## Ti3Br2Cl4 (P1)
RPA@r²SCAN results
mixing energy relative to TiCl2 and TiBr2 in the R3m structure: 2.193 meV atom⁻¹

## TiBrCl (Cm)
HSE06+D3 results
mixing energy relative to TiCl2 and TiBr2 in the R3m structure: 6.824 meV atom⁻¹